Simulation summary

[r2SCAN on r2SCAN+rVV10 geometries] bare MgO(100), surface Mg atom (bonded to 5 O, and to O of the adsorbate; level with the adsorbate-free surface's top heavy atom; one of 2 alike) beside intact adsorbed CoCp(CO)2, coverage 0.71 per nm²: ground-state Bader charge of Mg = 1.68 e, Bader atomic charge q(Mg) in the core-hole final state, hole charge counted = 2.28 e